Simulation summary

When the Mo monomer on Co(0001) with a quarter of the first-layer atoms replaced by Ta is calculated with RPBE (remark: the added element's arrangement is assumed), the distance to the nearest Co atom (at its lowest site) is 2.24 Å, the height above the clean surface's outermost atom (at its lowest site) is 1.54 Å, the Bader charge (at its lowest site) is 0.25 e and the magnitude of its Hirshfeld spin moment (at its lowest site) is 0.40 μB.
We ran PBEsol on a single Co atom adsorbed on a two-monolayer pseudomorphic Co film on Cu(111) (remark: the added element's arrangement is assumed) and found that its distance to the nearest Co atom (at the easiest hop's saddle) is 2.17 Å, its height above the clean surface's outermost atom (at the easiest hop's saddle) is 1.63 Å, its Bader charge (at the easiest hop's saddle) is 0.06 e and its magnitude of its Hirshfeld spin moment (at the easiest hop's saddle) is 2.13 μB.